A carbon-on-aluminum substitution in α-Al2O3 in R-3c, No. 167 (charge 0, spin 1/2, about C3 symmetry, nucleus: Al with 6 O at 1.86 to 1.96 Å, 5.72 Å from the atom with the most spin, mean of 3 alike) was studied in PBEsol on HSE06 geometries, where its aluminum-27 nuclear quadrupole coupling eQV_zz/h equals 1.74 MHz and its ∫(ρ↑ − ρ↓) dV over the atom's Voronoi cell equals 0.001 electrons.
An oxygen-on-nitrogen substitution complexed with the hydrogen interstitial in wurtzite AlN in P63mc, No. 186 (charge +1, spin 1/2, about Cs symmetry, nucleus: Al with 4 N at 1.88 to 1.90 Å, 3.96 Å from the atom with the most spin, mean of 2 alike) was studied in PBEsol on HSE06 geometries (remark: this charge is never the stable one; the sign means little, as η is near 1), where its aluminum-27 nuclear quadrupole coupling eQV_zz/h equals 1.98 MHz.